Computed values

tetragonal Zr-Cu-Al compound Zr3Cu2Al in #123
functional: r²SCAN
mean net atomic charge of Zr from Bader analysis: 1.08 e
mean net atomic charge of Cu from Bader analysis: -1.18 e
mean net atomic charge of Al from Bader analysis: -0.89 e

cubic ytterbium platinum antimonide YbPtSb in #216
functional: r²SCAN
mean net atomic charge of Yb from Bader analysis: 1.56 e
mean net atomic charge of Pt from Bader analysis: -1.37 e
mean net atomic charge of Sb from Bader analysis: -0.20 e

orthorhombic calcium copper antimonide Ca3Cu2Sb3 in #63
functional: r²SCAN
mean net atomic charge of Ca from Bader analysis: 1.39 e
mean net atomic charge of Cu from Bader analysis: -0.28 e
mean net atomic charge of Sb from Bader analysis: -1.20 e

tetragonal hafnium platinum germanide HfPt5Ge in #123
functional: r²SCAN
mean net atomic charge of Hf from Bader analysis: 2.03 e
mean net atomic charge of Pt from Bader analysis: -0.55 e
mean net atomic charge of Ge from Bader analysis: 0.74 e

monoclinic strontium vanadium molybdenum oxide Sr2VMoO6 in #10
functional: r2SCAN+U
mean net atomic charge of Sr from Bader analysis: 1.64 e
mean net atomic charge of V from Bader analysis: 2.03 e
mean net atomic charge of Mo from Bader analysis: 2.55 e
mean net atomic charge of O from Bader analysis: -1.31 e

γ-silver iodide
functional: r2SCAN+rVV10
mean net atomic charge of Ag from Bader analysis: 0.33 e
mean net atomic charge of I from Bader analysis: -0.33 e

tetragonal Ca-Mg-Zn-Bi compound Ca2MgZnBi4 in #119
functional: r2SCAN+rVV10
mean net atomic charge of Ca from Bader analysis: 1.39 e
mean net atomic charge of Mg from Bader analysis: 1.54 e
mean net atomic charge of Zn from Bader analysis: -0.04 e
mean net atomic charge of Bi from Bader analysis: -1.07 e

La3NSe3 in P21/c
functional: r2SCAN+rVV10
mean net atomic charge of La from Bader analysis: 1.85 e
mean net atomic charge of N from Bader analysis: -1.64 e
mean net atomic charge of Se from Bader analysis: -1.30 e

vacancy-ordered double perovskite Rb2PdBr6 in Fm-3m
functional: r2SCAN+rVV10
mean net atomic charge of Rb from Bader analysis: 0.86 e
mean net atomic charge of Pd from Bader analysis: 0.71 e
mean net atomic charge of Br from Bader analysis: -0.41 e

rhombohedral SrNi2TeO6 in #146
functional: r2SCAN+U
mean net atomic charge of Sr from Bader analysis: 1.62 e
mean net atomic charge of Ni from Bader analysis: 1.36 e
mean net atomic charge of Te from Bader analysis: 3.36 e
mean net atomic charge of O from Bader analysis: -1.28 e

orthorhombic barium lanthanum copper selenide BaLaCuSe3 in #62
functional: r2SCAN+rVV10
mean net atomic charge of Ba from Bader analysis: 1.42 e
mean net atomic charge of La from Bader analysis: 1.84 e
mean net atomic charge of Cu from Bader analysis: 0.31 e
mean net atomic charge of Se from Bader analysis: -1.19 e

Tl4PbBr6 in R-3c
functional: r2SCAN+rVV10
mean net atomic charge of Tl from Bader analysis: 0.69 e
mean net atomic charge of Pb from Bader analysis: 1.14 e
mean net atomic charge of Br from Bader analysis: -0.65 e

YMg6Hf in Cmmm
functional: r²SCAN
mean net atomic charge of Y from Bader analysis: 1.00 e
mean net atomic charge of Mg from Bader analysis: 0.67 e
mean net atomic charge of Hf from Bader analysis: -5.03 e

ZrCuAl in P-62m
functional: r²SCAN
mean net atomic charge of Zr from Bader analysis: 1.44 e
mean net atomic charge of Cu from Bader analysis: -2.23 e
mean net atomic charge of Al from Bader analysis: 0.79 e

monoclinic CuF2·2H2O in #12
functional: r2SCAN+U+rVV10
mean net atomic charge of Cu from Bader analysis: 1.41 e
mean net atomic charge of O from Bader analysis: -1.26 e
mean net atomic charge of H from Bader analysis: 0.66 e
mean net atomic charge of F from Bader analysis: -0.77 e

Zr8ZnC4 in I4/m
functional: r²SCAN
mean net atomic charge of Zr from Bader analysis: 1.30 e
mean net atomic charge of Zn from Bader analysis: -1.21 e
mean net atomic charge of C from Bader analysis: -2.29 e

orthorhombic Cs-Rb-In-Bi compound Cs2RbInBi2 in #72
functional: r2SCAN+rVV10
mean net atomic charge of Cs from Bader analysis: 0.69 e
mean net atomic charge of Rb from Bader analysis: 0.68 e
mean net atomic charge of In from Bader analysis: 0.29 e
mean net atomic charge of Bi from Bader analysis: -1.17 e

hexagonal Hf-Cr-Bi compound Hf6CrBi2 in #189
functional: r²SCAN
mean net atomic charge of Hf from Bader analysis: 0.84 e
mean net atomic charge of Cr from Bader analysis: -1.68 e
mean net atomic charge of Bi from Bader analysis: -1.68 e

hexagonal scandium nickel silicide Sc2Ni3Si in #194
functional: r²SCAN
mean net atomic charge of Sc from Bader analysis: 1.52 e
mean net atomic charge of Ni from Bader analysis: -0.83 e
mean net atomic charge of Si from Bader analysis: -0.54 e

BaCuInP2 in C2/m
functional: r²SCAN
mean net atomic charge of Ba from Bader analysis: 1.36 e
mean net atomic charge of Cu from Bader analysis: 0.23 e
mean net atomic charge of In from Bader analysis: 0.82 e
mean net atomic charge of P from Bader analysis: -1.20 e

trigonal actinium chromium uranium oxide AcCrUO6 in #163
functional: r2SCAN+U
mean net atomic charge of Cr from Bader analysis: 1.87 e
mean net atomic charge of Ac from Bader analysis: 2.41 e
mean net atomic charge of U from Bader analysis: 2.98 e
mean net atomic charge of O from Bader analysis: -1.21 e

TlRuO4Cl in C2/m
functional: r2SCAN+rVV10
mean net atomic charge of Tl from Bader analysis: 1.34 e
mean net atomic charge of Ru from Bader analysis: 2.22 e
mean net atomic charge of Cl from Bader analysis: -0.50 e
mean net atomic charge of O from Bader analysis: -0.76 e

tetragonal strontium hafnium nitride SrHfN2 in #129
functional: r²SCAN
mean net atomic charge of Sr from Bader analysis: 1.48 e
mean net atomic charge of Hf from Bader analysis: 2.27 e
mean net atomic charge of N from Bader analysis: -1.88 e

monoclinic lithium copper plutonium selenide Li2Cu2PuSe4 in #12
functional: r²SCAN
mean net atomic charge of Li from Bader analysis: 0.91 e
mean net atomic charge of Cu from Bader analysis: 0.35 e
mean net atomic charge of Pu from Bader analysis: 1.73 e
mean net atomic charge of Se from Bader analysis: -1.06 e

monoclinic AgBOF2 in #14
functional: r²SCAN
mean net atomic charge of Ag from Bader analysis: 0.80 e
mean net atomic charge of B from Bader analysis: 2.47 e
mean net atomic charge of O from Bader analysis: -1.57 e
mean net atomic charge of F from Bader analysis: -0.85 e

tetragonal Co-Ir-Al compound CoIrAl2 in #123
functional: r²SCAN
mean net atomic charge of Co from Bader analysis: -1.79 e
mean net atomic charge of Ir from Bader analysis: -2.47 e
mean net atomic charge of Al from Bader analysis: 2.13 e

CaBi2O(BO3)2 in Pnma
functional: r2SCAN+rVV10
mean net atomic charge of Ca from Bader analysis: 1.65 e
mean net atomic charge of Bi from Bader analysis: 1.96 e
mean net atomic charge of B from Bader analysis: 2.40 e
mean net atomic charge of O from Bader analysis: -1.48 e

monoclinic Ti-Nb-Sn compound Ti2Nb3Sn2 in #12
functional: r²SCAN
mean net atomic charge of Ti from Bader analysis: 0.87 e
mean net atomic charge of Nb from Bader analysis: 0.10 e
mean net atomic charge of Sn from Bader analysis: -1.03 e

monoclinic RbPuBrCl3 in #12
functional: r2SCAN+U
mean net atomic charge of Rb from Bader analysis: 0.89 e
mean net atomic charge of Pu from Bader analysis: 2.04 e
mean net atomic charge of Br from Bader analysis: -0.70 e
mean net atomic charge of Cl from Bader analysis: -0.74 e

Ag6BiCl12 in R-3
functional: r2SCAN+rVV10
mean net atomic charge of Ag from Bader analysis: 0.76 e
mean net atomic charge of Bi from Bader analysis: 1.74 e
mean net atomic charge of Cl from Bader analysis: -0.52 e

monoclinic Y-Ni-Ga compound Y3Ni4Ga2 in #12
functional: r²SCAN
mean net atomic charge of Y from Bader analysis: 1.58 e
mean net atomic charge of Ni from Bader analysis: -0.97 e
mean net atomic charge of Ga from Bader analysis: -0.42 e

tetragonal Ta-Au-Zn compound TaAuZn2 in #123
functional: r²SCAN
mean net atomic charge of Ta from Bader analysis: 0.52 e
mean net atomic charge of Au from Bader analysis: -0.55 e
mean net atomic charge of Zn from Bader analysis: 0.02 e